BaNbP2O8 (C2/m), Cl substituting for O (site 2 of 3), 1 in 24 by SCAN+rVV10 (remark: doubtful: the average over energy may be far from the value at the Fermi level itself, and can even change the other way) => electronic DOS in a window of about ±0.4 eV centered on the Fermi energy 0.474 states/eV per atom